First-principles data

Calculations on Cd5Al4S11 (C2) with r²SCAN+rVV10 yield a calculated bandgap energy of 2.66 eV.